DFT results

| crystal | system | method | remark | infrared intensity (per cell, field normal to the surface) [km/mol] |
|---|---|---|---|---|
| low-cristobalite SiO₂(101) (single-silanol coverage: 4.9 nm⁻²) | band of the O-H stretch of OH bonded to Hf (the 3rd highest in wavenumber of 3 such; one mode per cell) at the reacting site before the step Hf-O-H* + Zr(NMe2)4 → Hf-O-Zr(NMe2)3* + HNMe2 (earlier: HfCl4 binds at O-H and loses Cl as HCl, then H2O replaces the grafted group's Cl with OH, releasing HCl (three times)), computational cell 1.6 nm² in area | PBEsol | not checked against measurements | 23 |